Q: What does HISS give for interstitial Ti in GaN (gallium nitride) (spin magnetic moments of 0 and 1 μB in charge states +4 and +3, respectively) (remark: an unsure charge correction; such barriers missed their lab check, and real ones can be far lower)?
A: The nonradiative electron capture barrier in the Marcus approximation, charge state +4 before capture is 2.04 eV, the ΔE<sub>b</sub> for hole capture, q = +3 (classical, from potential energy curves along the configuration coordinate) is 0.00 eV and the Marcus activation energy for hole capture by the defect in charge state +3 is 0.00 eV.

Task: estimate the DD-r2SCAN result for a substitutional Cd impurity at the Si site in beta-silicon nitride (spin magnetic moments of 2 and 1 μB in charge states 0 and -1, respectively) (remark: the spin is unsure; such barriers missed their lab check, and real ones can be far lower).
Answer: Marcus activation energy for hole capture by the defect in charge state -1 0.08 eV

Q: What does DD-r2SCAN give for interstitial Co in 4H-silicon carbide (space group P6<sub>3</sub>mc) (N↑ − N↓ equivalent to 2 μB at q = +1 and 1 μB at q = 0, higher-lying local minimum at q = +1) (remark: one charge is never the lowest (negative U); such barriers missed their lab check, and real ones can be far lower)?
A: The nonradiative electron capture barrier in the Marcus approximation, charge state +1 before capture is 0.97 eV and the Marcus activation energy for hole capture by the defect in charge state 0 is 0.88 eV.

Task: estimate the DD-r2SCAN result for a substitutional Rh impurity at the Zn site in ZnO (zinc oxide) (spin magnetic moments of 1 and 2 μB in charge states +2 and +1, respectively) (remark: such barriers missed their lab check, and real ones can be far lower).
Answer: nonradiative electron capture barrier in the Marcus approximation, charge state +2 before capture 0.41 eV and Marcus activation energy for hole capture by the defect in charge state +1 0.00 eV